Simulation summary

InGeSe (No. 166)
functional: r²SCAN
B0: 25 GPa

Ca₅Cu₂N₄ (No. 130)
functional: r2SCAN+rVV10
B0: 74 GPa